Computed values

BiFe0.375Al0.625O3 (R3c), random alloy | r²SCAN+U | spin magnetisation per atom 0.00 μB per atom
Ir₀.₇₅Sn₀.₂₅O₂ (P4₂/mnm), random alloy | r2SCAN | spin magnetisation per atom 0.01 μB per atom
Gd2Ti0.5Ru1.5O7 (Fd-3m), random alloy | r2SCAN | spin magnetisation per atom 0.00 μB per atom
Mg0.75Cu0.25O (Fm-3m), random alloy | r2SCAN | spin magnetisation per atom 0.00 μB per atom | unit-cell volume increase over the Vegard value 1.0 %
ZnCr₀.₅V₁.₅O₄ (I4₁/a), random alloy | r²SCAN+U | spin magnetisation per atom 0.00 μB per atom | unit-cell volume increase over the Vegard value 0.0 %
Lu₂Ru₀.₇₅Ti₁.₂₅O₇ (Fd3̄m), random alloy | r2SCAN | spin magnetisation per atom 0.00 μB per atom
Cu₂Cd₀.₂₅Mn₀.₇₅SnS₄ (I4̄2m), random alloy | r2SCAN | spin magnetisation per atom 0.00 μB per atom
Cu₂Cd₀.₇₅Fe₀.₂₅GeSe₄ (I4̄2m), random alloy | r2SCAN | spin magnetisation per atom 0.00 μB per atom